Calculated properties

According to GGA-PBEsol, an isolated Co adatom on Au(111) under 3% biaxial tensile strain (remark: not checked against measurements) has a hopping diffusion barrier in the easiest direction of 0.110 eV and a barrier for exchange with a surface atom of 0.326 eV.